First-principles data

With r²SCAN, we obtain for an O atom (neighbours Zn at 1.95 Å (which has 3 O), Zn at 2.07 Å (4 O), In at 2.16 Å (5 O), In at 2.20 Å (5 O); 2.7 Å from the defect) at an O vacancy holding two H (charge 0; as two H on metals; the missing O was bonded to 1 In, 1 Ga and 2 Zn; nearest metals Ga at 1.8 Å, Zn at 2.0 Å, In at 2.2 Å, Zn at 2.3 Å and In at 3.6 Å) in amorphous InGaZnO4 generated with a cooling rate of 270 K/ps (remark: not checked against measurements; a learned potential made the glass; with the core hole its sign may differ) an initial-state O 1s binding-energy shift (relative to its element's mean in the defect-free film) of -0.04 eV and an initial-state O 1s binding-energy shift (relative to the same atom without the defect) of 0.34 eV.